Simulation summary

* pair of neutral Ar and Co atoms in vacuum, lowest state found, a positive value means Co is the positive end of the dipole: scalar-relativistic r2SCAN μ(R = 0.2 Å) 1.23 D, μ(R = 0.25 Å) 0.95 D, μ(R = 0.3 Å) -4.46 D, μ(R = 0.35 Å) -3.33 D, μ(R = 0.4 Å) -3.22 D, μ(R = 0.45 Å) -3.10 D